Computed values

When MnRh16Pt7 (space group Cm) is calculated with DFT (r2SCAN), the rigidity modulus is 134 GPa and the modulus of elasticity in tension is 345 GPa.
We ran DFT (r2SCAN) on orthorhombic Co47Ga16Sc (space group Fmm2) and found that its rigidity modulus is 87 GPa and its modulus of elasticity in tension is 224 GPa.
When orthorhombic Cu2Gd2Tl (space group Cmmm) is calculated with DFT (r2SCAN), the rigidity modulus is 28 GPa and the modulus of elasticity in tension is 73 GPa.
We ran DFT (r2SCAN) on tetragonal Ge2MnPt7 (space group I4/mmm) and found that its rigidity modulus is 63 GPa and its modulus of elasticity in tension is 171 GPa.
We ran DFT (r2SCAN) on triclinic Al11NO15 (space group P1) and found that its rigidity modulus is 128 GPa and its modulus of elasticity in tension is 322 GPa.
When triclinic Au3I6MnO18 (space group P-1) is calculated with DFT (r2SCAN), the rigidity modulus is 16 GPa and the modulus of elasticity in tension is 40 GPa.
We ran DFT (r2SCAN) on tetragonal Hf2Zn (space group I4/mmm) and found that its rigidity modulus is 65 GPa and its modulus of elasticity in tension is 165 GPa.
When cubic GeMg6O8 (space group Fm-3m) is calculated with r2SCAN+rVV10, the rigidity modulus is 116 GPa and the modulus of elasticity in tension is 278 GPa.
When CInZr2 MAX phase is calculated with DFT (r2SCAN), the rigidity modulus is 89 GPa and the modulus of elasticity in tension is 217 GPa.
We ran DFT (r2SCAN) on tetragonal As2BeGe (space group I-42d) and found that its rigidity modulus is 58 GPa and its modulus of elasticity in tension is 140 GPa.
When orthorhombic CKNS is calculated with DFT (r2SCAN), the rigidity modulus is 11 GPa and the modulus of elasticity in tension is 27 GPa.
When monoclinic C14I3InO14Re4 (space group C2/c) is calculated with r2SCAN+rVV10, the rigidity modulus is 6 GPa and the modulus of elasticity in tension is 15 GPa.
We ran DFT-PBEsol on CaTi3O (space group Cmcm) and found that its rigidity modulus is 39 GPa and its modulus of elasticity in tension is 98 GPa.
We ran DFT (r2SCAN) on RbBaAg2Te4 (space group I4mm) and found that its rigidity modulus is 14 GPa and its modulus of elasticity in tension is 37 GPa.
We ran r2SCAN+rVV10 on orthorhombic Ca6Pb5 (space group Immm) and found that its rigidity modulus is 18 GPa and its modulus of elasticity in tension is 45 GPa.
We ran DFT (r2SCAN) on orthorhombic In12O28V3W (space group Imm2) and found that its rigidity modulus is 68 GPa and its modulus of elasticity in tension is 179 GPa.
When tetragonal CaCu4Sn2 (space group I4/mcm) is calculated with DFT (r2SCAN), the rigidity modulus is 32 GPa and the modulus of elasticity in tension is 86 GPa.
When orthorhombic CsDyTe3Zn (space group Cmcm) is calculated with r2SCAN+rVV10, the rigidity modulus is 15 GPa and the modulus of elasticity in tension is 37 GPa.
When trigonal InPd2Se3 (space group P-3m1) is calculated with DFT (r2SCAN), the rigidity modulus is 23 GPa and the modulus of elasticity in tension is 61 GPa.
When trigonal Ca24O36Ru5V (space group P-3) is calculated with DFT (r2SCAN), the rigidity modulus is 59 GPa and the modulus of elasticity in tension is 153 GPa.
When TaRuPd2 (space group I4/mmm) is calculated with DFT (r2SCAN), the rigidity modulus is 108 GPa and the modulus of elasticity in tension is 283 GPa.
When (NH4)2C4O6N8·2H2O (space group P-1) is calculated with r2SCAN+rVV10, the rigidity modulus is 7 GPa and the modulus of elasticity in tension is 18 GPa.
We ran r2SCAN+rVV10 on TmNi3As2 (space group C2/m) and found that its rigidity modulus is 66 GPa and its modulus of elasticity in tension is 173 GPa.
We ran r2SCAN+U on monoclinic Li6Mn15O32 (space group C2/m) and found that its rigidity modulus is 67 GPa and its modulus of elasticity in tension is 169 GPa.